Within detailed balance with unit sticking on r²SCAN+rVV10//rev-vdW-DF2, CH₂CCH₂* on Mo(111) (remark: the same calculation in rev-vdW-DF2 missed its lab check on binding energies) is found to have a base-10 logarithm of the desorption rate constant in s⁻¹ at 200 °C of -13.4, a base-10 logarithm of the desorption rate constant in s⁻¹ at 300 °C of -8.0 and a base-10 logarithm of the desorption rate constant in s⁻¹ at 400 °C of -4.3.

Within detailed balance with unit sticking on r²SCAN+rVV10//rev-vdW-DF2, CH2CCH2 adsorbed on Si-terminated tetragonal WSi2(112) (remark: the same calculation in rev-vdW-DF2 missed its lab check on binding energies) is found to have a base-10 logarithm of the desorption rate constant in s⁻¹ at 200 °C of -5.0, a base-10 logarithm of the desorption rate constant in s⁻¹ at 300 °C of -1.0 and a base-10 logarithm of the desorption rate constant in s⁻¹ at 400 °C of 1.8.

Within detailed balance with unit sticking on optB88-vdW//rev-vdW-DF2, Al(C₂H₅)₂Cl adsorbed on the Al/Co-terminated CoAl(110) surface (remark: the same calculation in rev-vdW-DF2 missed its lab check on binding energies) is found to have a base-10 logarithm of the desorption rate constant in s⁻¹ at 200 °C of -0.5, a base-10 logarithm of the desorption rate constant in s⁻¹ at 300 °C of 2.7 and a base-10 logarithm of the desorption rate constant in s⁻¹ at 400 °C of 5.0.

Within detailed balance with unit sticking on r²SCAN+rVV10//rev-vdW-DF2, HI adsorbed on the Co/Si-terminated CoSi₂(110) surface (remark: the same calculation in rev-vdW-DF2 missed its lab check on binding energies; some starts fell apart, so it may be short-lived) is found to have a base-10 logarithm of the desorption rate constant in s⁻¹ at 200 °C of 9.0, a base-10 logarithm of the desorption rate constant in s⁻¹ at 300 °C of 9.9 and a base-10 logarithm of the desorption rate constant in s⁻¹ at 400 °C of 10.5.